DFT results

product-side complex along the gas-phase abstraction path from Nb(CH3)3Cl2 + SiH3 to Nb(CH3)3Cl + SiH3Cl, spin-1/2 state by ωB97X-D3(BJ) → spin density summed over the first reactant's atoms 0.89
pre-reaction complex of the gas-phase reaction HfCl4 + Si(NH2)3 → HfCl3 + SiCl(NH2)3, doublet; second reactant: a molecular model of a K centre, which is a threefold Si with an unpaired electron; surface modeled: silicon nitride by ωB97X-D3(BJ) → spin density summed over the first reactant's atoms 0.02
the transition state of the gas-phase abstraction RhCl3 + SiCl3 → RhCl2 + SiCl4, doublet path by ωB97X-D3(BJ) → spin density summed over the first reactant's atoms 0.20